Computed values

| compound | symmetry | theory | ρ$_{calc}$ [g cm⁻³] | energy above the convex hull of competing phases [meV per atom] | atomization energy per atom [eV per atom] | total density of states (TDOS) at E$_{F}$ [per eV per atom] |
|---|---|---|---|---|---|---|
| Sn$_{2}$Sc$_{8}$BaTe$_{8}$ | Pmma, #51 | DFT (r2SCAN) | 5.22 | 35 | 4.41 | 0.38 |